| compound | symmetry | case | functional | result |
|---|---|---|---|---|
| orthorhombic Ti$_2$HfBa$_3$O$_9$ | Cmmm | -2% [100] uniaxial strain | PBE | ΔE vs. the undeformed cell 4.780 meV/atom; stress along the uniaxial loading direction (positive for tension) -5.466 GPa |
| CdHgBr4 | P-4m2 | -1% biaxial strain in the (001) plane | PBE+D3(BJ) | ΔE vs. the undeformed cell 0.438 meV/atom; average in-plane stress (tensile positive) -0.187 GPa |